With PW91+U, we obtain for SrMn2ZrO6 (#123) (at a pressure of 12 GPa) a net magnetic moment of 0.8 μB/atom.